{"compound": "VNbTaN3", "space_group": "P3m1", "system": "under an applied pressure of 2 GPa", "method": "DFT-PBEsol", "relative volume change [%]": -0.570}